HSE06 hybrid DFT gives CsRbSrSn2S4 in Cm, No. 8 a Cs–neighbour distance averaged over the 12 closest atoms of 3.849 angstrom and a Rb–neighbour distance averaged over the 12 closest atoms of 3.826 angstrom.